[PBE] CdZnSe2 (P63mc): ΔHf = -0.64 eV atom⁻¹
[LDA] VTiCN (P4/mmm), +3.6% shear strain between [001] and [110]: theoretical band-gap energy = 0.00 eV